Computed values

compound & space group & case & functional & remark & ε(0) \\
\hline
MgZn3S4 & P-43m & - & PBEsol & - & 8 \\
orthorhombic BeSiN$_2$ & Pna2$_1$ & +1.6% biaxial strain in (001), no Poisson relaxation & r2SCAN & - & 9 \\
Zn$_3$PI$_3$ & Pm & uniaxial strain ∥ [100]: -3.6%, transverse dimensions constant & r2SCAN & - & 9 \\
Cs$_2$PtF$_4$Cl$_2$ & I4/mmm & uniaxially strained by -1% along [001] & PBEsol & - & 7 \\
MgCdSi$_2$As$_4$ & I-4 & - & PBEsol & doubtful & 14 \\
Li2InAlSe3S & P1 & - & PBEsol & - & 8 \\
half-Heusler TiIrAs & F-43m & - & PBEsol & doubtful & 26 \\
CsAg$_2$F$_3$ & Immm & - & PBEsol & doubtful & 11 \\